At the MACE-MPA-0 (machine-learned potential) level, RuCs2Br5Cl (I4mm, No. 107) (remark: doubtful: the cell and its end members may not have kept one structure) shows an energy of mixing from Cs2RuBr6 and Cs2RuCl6 in the Fm-3m structure of 1.745 meV/atom.